Calculated properties

GaAl5P3Sb3 (space group Pmm2) by r2SCAN meta-GGA -> lattice constant a 4.110 Å, lattice constant b 12.42 Å, lattice constant c 5.766 Å
YPtP (space group P-6m2), (11-20) surface, 10.2 Å thick film by r2SCAN meta-GGA -> density of states within about 0.2 eV of the Fermi level 0.305 states/eV per atom
HfZr2AuN (space group P4/mmm) by HSE06 hybrid DFT -> transverse speed of sound in a polycrystal 2.968 km/s, elastic Debye temperature 380.4 K
ZnSiO3 ilmenite, Fe incorporated on the Zn sublattice, substituted fraction x = 1/8 by SCAN+rVV10 -> net spin moment of the cell 4 μB, largest spin moment on one atom 3.632 μB
Co4AgSe8 (space group F-43m) by r2SCAN meta-GGA -> volume 19.7 Å³ per atom
YZnPS (space group R-3m), sheet, 1 layer by r2SCAN+D3(BJ)-ATM -> formation energy -1.38 eV per atom
CrAlF6 (space group R-3), Cd incorporated on the Al sublattice, substituted fraction x = 1/4 by DFT (PBEsol) -> net spin moment of the cell 11 μB, largest spin moment on one atom 2.479 μB
NbRh (space group P4/mmm), In incorporated on the Nb sublattice, 12.5% In substitution by PBEsol+DMFT -> largest lasting moment of a d shell in the paramagnet 0.153 μB, largest instantaneous moment of a d shell 1.732 μB
Ti2Al3 (space group I4/mmm), (100) surface, 7.0 Å thick film by r2SCAN meta-GGA -> work function 3.59 eV
RbMg4Bi3 (space group P4/mmm), neutral native Mg interstitial, relative to the pure elements, supercell of 32 atoms by optB86b-vdW (remark: doubtful: it includes the strain energy of another functional's geometry) -> formation energy 0.88 eV
Ag2InBSe4 (space group I-4), Ti incorporated on the In sublattice, substituted fraction x = 1/4 by DFT (PBEsol) -> net spin moment of the cell 0.948 μB, largest spin moment on one atom 0.744 μB
Mg2OS (space group Pmmn), As substituting for S, 1 in 8 by HSE06 hybrid DFT -> substitution energy 3.37 eV
LaYAgZn (space group P4mm), (110) surface, 5.1 Å thick film by WC (remark: doubtful: it includes the strain energy of another functional's geometry) -> surface energy 1.22 J/m²
MgMnSTe (space group Pmc21) by r2SCAN meta-GGA -> volume 27.1 Å³ per atom
CsRb2IrO4 (space group I-4m2) by evGW0@r2SCAN -> theoretical gap between filled and empty levels 2.500 eV
Ta2NbWC3 (space group R3m), (11-20) surface, 7.7 Å film by vdW-DF-cx (remark: doubtful: it includes the strain energy of another functional's geometry) -> surface energy 3.77 J/m²